Calculated properties

PBEsol0 run on Nb2Sc2Sr3BaO12 [No. 99] (remark: doubtful: it includes the strain energy of another functional's geometry) finished: mixing energy relative to Ba2ScNbO6 and Sr2ScNbO6 in the P4/mmm structure = 1.090 meV/atom
MACE-MPA-0 (machine-learned potential) run on NbScSrBaO6 [No. 129] (remark: doubtful: the cell and its end members may not have kept one structure) finished: mixing energy relative to Ba2ScNbO6 and Sr2ScNbO6 in the P4/mmm structure = 0.953 meV/atom
DFT (PBE) run on Nb2Sc2SrBa3O12 [No. 99] (remark: doubtful: the cell and its end members may not have kept one structure) finished: mixing energy relative to Ba2ScNbO6 and Sr2ScNbO6 in the P4/mmm structure = 0.567 meV/atom